{"formula": "reduced-density amorphous SiO₂", "case": "one HCl molecule, at the bottleneck of one simulation cell, within a ring of 8 Si and 8 O, centered 2.79 Å from the nearest atom of the unperturbed glass, shortest contact H···O 1.77 Å", "xc": "r2SCAN on r2SCAN+rVV10 geometries", "remark": "not checked against measurements; the glass is a bond-switching model; the top is approximate, as no saddle converged", "barrier to permeation (highest point of the easiest path through the glass, relative to the free gas) [eV]": 0.14, "barrier to diffusion (highest point of the easiest path through the glass, relative to the lowest site) [eV]": 0.37}